DFT results

r2SCAN predicts that BaCdSe4Ti (space group No. 125) (on the lattice of BaZnTiSe4) has an ε(0) of 8.3.
GLLB-SC gives CuAu-ordered GaAlAs2 (space group P-4m2) (-2.25% biaxial strain in the (100) plane, other dimensions held) a theoretical direct band gap of 1.830 eV.